First-principles data

Within RPA@PBEsol//r2SCAN+rVV10, TiCl$_{4}$ on bare La$_{2}$O$_{3}$(0001) in its hexagonal polymorph (0.83 intact molecules per nm²) (remark: not checked against measurements) is found to have an adsorption energy, negative when adsorption is favourable of -2.63 eV.
CH$_{3}$CCCCH$_{3}$* + O* -> CH$_{3}$CCCCH$_{2}$* + OH* on Mo (110) was studied in optB88-vdW//rev-vdW-DF2 (remark: not checked against measurements), where its energy of reaction with all species adsorbed separately equals 1.04 eV.
The reaction BCl3(g) + H* → BCl2* + HCl(g) (exchange with a surface group; the two bonds swap partners) at a surface Si atom that is rebonded to a step on hydrogen-covered silicon (001)-2×1 surface containing rebonded SB steps (periodic surface cell, 4.73 nm²) was studied in rev-vdW-DF2//r2SCAN+rVV10 (remark: not checked against measurements), where its adsorption energy before reaction (negative if bound) equals -0.29 eV, its E(separated products) − E(separated reactants) equals 0.63 eV, its reaction energy from separated reactants to adsorbed products, before desorption equals 0.39 eV and its desorption energy of the volatile product equals 0.24 eV.
Within PBE0-D3(BJ)//ωB97X-D3(BJ), the gas-phase dissociative electron attachment e⁻ + nPrCOOH → CH2C(O)OH⁻ + C2H5 (parent molecule: butyric acid) (remark: not checked against measurements) is found to have a thermodynamic threshold (T = 0 K) of 1.84 eV.